DFT results

ωB97M-V//ωB97X-D3(BJ) gives the gas-phase ion-pair formation e⁻ + Ru(Me-amd)2(CO)2 → Ru(Me-amd)2(CO)⁻ (rearranged) + CO⁺ + e⁻ (Me-amd: N,N'-dimethylacetamidinato) (remark: not checked against measurements) a thermochemical reaction threshold ΔE(0 K) of 15.02 eV. transition-state theory on optB88-vdW//r²SCAN+rVV10 predicts that SiH2I2 adsorbed on a full inhibitor layer of (dimethylamino)trimethylsilane (bound by SiMe3(NMe2) + H* → SiC3H9* + C2H7N; 0.7 per nm²) on methylated amorphous SiO2 (a model of SiOCH), with 2.8 Si-CH3 and 1.4 OH per nm² (1.45 nm² cell) (remark: not checked against measurements; one patch of a glass that a learned potential made; the slab may have a lower form; with estimated vibrations) has a log10 of the rate coefficient for molecular desorption in s⁻¹ at 250 °C of 11.3 and a log10 of the rate coefficient for molecular desorption in s⁻¹ at 400 °C of 12.5. LDA predicts that La-doped m-Hf0.5Zr0.5O2 (P21/c), 6.25 cat% La, with 1.56% compensating O vacancies (in-plane cell vectors of the polar phase's (111) plane scaled by 0% biaxial strain, own orientation of lowest energy, one special quasi-random Hf15Zr15La2O63 cell) (remark: not checked against measurements) has a mean static dielectric constant at fixed strain of 20.4, an out-of-plane static dielectric constant (constant strain, long axis ~55° and twofold axis ~55° from the film normal, normal inside the obtuse angle) of 21.8, a direction-averaged optical permittivity of 5.34, a minimum principal static dielectric constant (clamped, constant strain) of 18.8, an intermediate principal clamped static permittivity ε^S of 20.2 and a largest principal static εr at constant strain of 22.3. LAK on r²SCAN geometries gives an O atom (bonded to 1 In, 1 Ga and 2 Zn; 3.98 Å from the defect) at interstitial H (charge -1; as a hydroxyl; nearest metals Ga at 2.4 Å, Zn at 2.6 Å, In at 2.6 Å, Ga at 3.0 Å and Ga at 3.1 Å) in underdense amorphous InGaZnO4 of density 4.75 g/cm³ (remark: such values missed their lab check; a learned potential made the glass; metals trap two of the electrons, and in HSE06 such forms are almost never as stable as charge +1; includes a lasting rearrangement of the glass; the sign means little, as η is near 1) an oxygen-17 quadrupolar coupling C_Q of -1.63 MHz. ωB97M-V//ωB97X-D3(BJ) gives gaseous CuF(OH) (name: fluoro(hydroxo)copper) (remark: a ground state's spin is unsure) an energy change of the cation on relaxation from the neutral geometry of -0.19 eV. HISS predicts that interstitial H near the interface of SiO2 on the polar faces of GaN (3.6 Å into the amorphous SiO2 from interface 2, the N face, (000-1), of GaN against SiO2, bonded to 1 O at charge +1, bonded to 1 Ga at charge -1, Fermi level at the VBM of GaN, against H2 molecules) (remark: one site in one model; includes a wider rearrangement of the stack; not checked against measurements) has a formation energy, charge state -1 of 3.76 eV. r2SCAN predicts that C on O's site in beta-Ga2O3 [C2/m] (on the O site with 3 Ga neighbours at a mean 1.91 Å, net spin 0 μB at charge +2 and 1 μB at charge +1, in a metastable form at charge +1) (remark: one charge is never the lowest (negative U); such energies were too low in their lab check) has an E_abs for electron photoemission to the conduction band from q = +1 (vertical) of 2.48 eV. r2SCAN predicts that Be and Zr co-doped wurtzite AlN (12.5% and 12.5% of cation sites, respectively) (fully relaxed, single Al36Be6Zr6N48 SQS) (remark: linear only in small fields) has an ε11^S (static, ⊥ c) of 9.82 and a static dielectric tensor component ε33 at fixed strain of 16.02.